Task: estimate the DFT-PBEsol result for ScSeTe (010) (Cmcm) (film thickness 7.2 Å).
Answer: work function Φ 5.89 eV

Q: What does r²SCAN+rVV10 give for the (10-11) surface of Ni3Sn2 (R-3m) (17.6 Å film)?
A: The work function Φ is 4.61 eV.

Task: estimate the SOGGA result for AlHf$_2$N (11$\bar{2}$0) (R$\bar{3}$m) (film thickness 9.5 Å).
Answer: work function Φ 3.33 eV

Q: What does DFT-r2SCAN give for NiPTa (100) (Pnma) (film thickness 12.1 Å)?
A: The work function Φ is 4.99 eV.